Computed values

Li3Sb (space group P63/mmc), (11-20) surface, 9.1 Å film by PET-OMat-S (machine-learned potential) → E<sub>surf</sub> 0.51 J/m^2
Ti3O2 (space group R-3c), (10-11) surface, 4.2 Å film by DFT-PBE → electron work function 2.87 eV
Al<sub>2</sub>GaInO<sub>6</sub> (space group Cm) by revPBE → orientationally averaged effective hole mass (harmonic average) 2.916 m_e
β-Ge3N4 (space group P63/m), (0001) surface, 4.6 Å film by DFT (r2SCAN) → valence band maximum below the vacuum level 6.31 eV
Cu<sub>3</sub>Co<sub>3</sub>Fe<sub>2</sub> (space group P4mm), neutral Fe vacancy defect (next to 4 Co and 8 Cu), 32-atom cell by DFT-PBEsol → DOS near E<sub>F</sub> (about ±0.4 eV) 0.909 states/eV per atom, spin polarization around the Fermi energy -51.16 %, total spin magnetic moment of the cell 36.57 μB, highest spin moment of any atom 2.659 μB
Ni₄MgMnSn₂ (space group P4/mmm) by DFT (r2SCAN) (remark: doubtful: it includes the strain energy of another functional's geometry) → ΔH<sub>mix</sub> relative to Ni<sub>2</sub>MnSn (Fm-3m) and Ni<sub>2</sub>MgSn (Fm-3m) 2.327 meV/atom
MnSb<sub>2</sub>F<sub>12</sub> (space group P-1), 2D sheet, 1 layer by hybrid DFT (HSE06) → calculated energy band gap 4.62 eV
In2GaN3 (space group P3m1), Al substituting for Ga (site 1 of 2), 1 in 6 by hybrid DFT (HSE06) → calculated largest E<sub>g</sub> near the Fermi energy 1.040 eV, calculated occupied-unoccupied gap 1.040 eV
Cu<sub>3</sub>Pt (space group Pmmm) by DFT-PBE → cell parameter a 2.720 Å, lattice parameter b 3.585 Å, length of lattice vector c 5.304 Å, ρ 12.38 g/cm^3, average nearest-neighbor distance 2.575 Å, shortest interatomic distance d<sub>min</sub> 2.538 Å
NiTiGeSi (space group Pmn2<sub>1</sub>) by MACE-MPA-0 (machine-learned potential) → lowest Γ-point phonon frequency excluding acoustic modes (imaginary reported as negative) 79.20 1/cm
TlScCs<sub>2</sub>Cl<sub>6</sub> (space group Fm-3m) by DFT-PBE (remark: doubtful: it includes the strain energy of another functional's geometry) → ΔE<sub>f</sub> -1.92 eV atom⁻¹
Hf2GeSiO8 (space group I-4) by DFT-PBE → calculated energy band gap 4.40 eV
BAl<sub>2</sub>As<sub>2</sub>Sb(100) slab (space group Imm2), 7.8 Å film by HSE06@PBE → calculated smallest direct gap 1.379 eV
Na2ClBr (space group R-3m), (11-20) surface, 8.0 Å film by DFT (LDA) → E<sub>surf</sub> 0.39 J/m^2
VTa<sub>3</sub>O<sub>10</sub> (space group Pm) by DFT (r2SCAN) → calculated largest E<sub>g</sub> near the Fermi energy 1.779 eV, calculated occupied-unoccupied gap 1.779 eV
beta-Sb<sub>2</sub>Te<sub>3</sub>, Sn replacing Sb (site 2 of 2), 1 in 12 by DFT-PBEsol → ⟨d⟩ from the doped site to its 6 NNs 3.112 Å, relative change in volume per atom 0.023 %